First-principles data

r²SCAN run on hexagonal KAgSe in P63/mmc finished: formation energy = -0.8 eV per atom
r2SCAN+D4 run on tetragonal LaOI in P4/nmm finished: formation energy = -3.1 eV per atom